Calculations on a substrate-free Hf0.5Zr0.5O2 film 8 cation layers thick, cut parallel to the (-101) plane of the monoclinic P21/c crystal (Hf and Zr occupying alternate planes, O adatoms in a peroxide configuration, 3 per side per 35 Å² surface cell) with one-shot HSE06 on r2SCAN+rVV10 orbitals and geometries (remark: not checked against measurements) yield a surface energy per unit area (mean of both faces, relative to the crystal and free O2 at 0 K) of 2.25 J/m², an E − E_ref (ref.: bulk monoclinic P21/c with isolated O2 at 0 K) of 614.9 meV per cation, a reaction energy per O added to the bare film as a peroxide from O2 (negative if favourable) of 0.609 eV and a ΔIP vs. bare film (bulk VBM reference, mean of both surfaces) of 1.76 eV.

Calculations on a suspended 4-cation-layer-thick TiO2 membrane cut parallel to the (101) plane of anatase (I41/amd) (2×1 supercell, 1 NH3 adsorbed on each surface per 39 Å² cell) with PBEsol on r2SCAN+rVV10 geometries (remark: not checked against measurements) yield a surface energy per unit area (mean of both faces, relative to the crystal and free NH3 at 0 K) of 0.17 J/m² and a total-energy change on adsorption per NH3 added to the pristine slab (negative if stabilizing) of -1.008 eV.

With r2SCAN on r2SCAN+rVV10 geometries, we obtain for c-CeO2(110) (fluorite, Fm-3m, free-standing slab, 7 cation layers) (no adsorbates) (remark: not checked against measurements) a surface energy per unit area (mean of both faces) of 1.22 J/m², an energy relative to the bulk cubic (fluorite, Fm-3m) phase of 453.8 meV per cation and an abs(E_vac(top face) − E_vac(bottom face)) of 0.00 eV.

Calculations on a freestanding ZnO thin film with (110) surfaces and 9 cation layers derived from the Fm-3m rocksalt structure (no adsorbates) with one-shot HSE06 on r2SCAN+rVV10 orbitals and geometries (remark: not checked against measurements) yield a surface energy per unit area (mean of both faces) of 1.64 J/m², a formation energy E_f with respect to bulk wurtzite (P63mc) of 547.8 meV per cation and an energy of the crystal that it was cut from relative to the bulk wurtzite (P63mc) phase of 256.7 meV per cation.

Calculations on the (113) surface of NiSi2 (fluorite structure, unreconstructed, terrace ending in a whole Si-Ni-Si layer, vicinal to (111), second lowest-energy edge termination in PBEsol at midway chemical potentials, whose least coordinated atom is Si with 5 neighbours, with 1 more Si atom per period than the crystal and its terraces would have) with DFT (PBEsol) (remark: not checked against measurements) yield a surface energy per unit area (chemical potentials midway between the pure elements' limits) of 1.74 J/m².

With one-shot HSE06 on r2SCAN+rVV10 orbitals and geometries, we obtain for a free-standing (100) film of 6 cation layers cut from polar orthorhombic (Pca21) ZrO2 (polar axis c, with 2 × (O added as a peroxide) on each face per 26 Å² cell) (remark: not checked against measurements) a surface energy per unit area (mean of both faces, relative to the crystal and free O2 at 0 K) of 2.02 J/m², an E − E_ref (ref.: bulk monoclinic P21/c with isolated O2 at 0 K) of 603.6 meV per cation, a bulk energy difference ΔE, parent phase minus monoclinic (P21/c) phase of 62.4 meV per cation, a reaction energy per O added to the bare film as a peroxide from O2 (negative if favourable) of 0.521 eV and a ΔIP vs. bare film (bulk VBM reference, mean of both surfaces) of 1.22 eV.

With rev-vdW-DF2, we obtain for the (213) surface of Pt2Si (space group I4/mmm) (outer planes as cut: Si/Pt/Pt/Si at depths of 0.0/0.3/1.0/1.3 Å, axes: 4.0 × 4.0 × 6.0 Å) (remark: not checked against measurements) a surface energy per unit area (at mid-range chemical potentials) of 1.76 J/m², a surface energy per unit area (Si-poor limit) of 1.92 J/m² and a surface energy per unit area (Si-rich limit) of 1.59 J/m².

With PBEsol on r2SCAN+rVV10 geometries, we obtain for a free-standing (001) film of 6 cation layers cut from polar orthorhombic (Pca21) HfO2 (polar axis c, at -3% biaxial strain, with 1 × (OH⁻ added on the positive face and H⁺ added on the negative face) per 25 Å² cell) (remark: not checked against measurements) a surface energy per unit area (mean of both faces, relative to the equally strained crystal and free H2O at 0 K) of 1.26 J/m², an energy relative to the bulk monoclinic (P21/c) phase without strain and free H2O at 0 K of 479.4 meV per cation and a bulk energy change from the unstrained monoclinic (P21/c) phase to the parent crystal at the slab's strain of 157.1 meV per cation.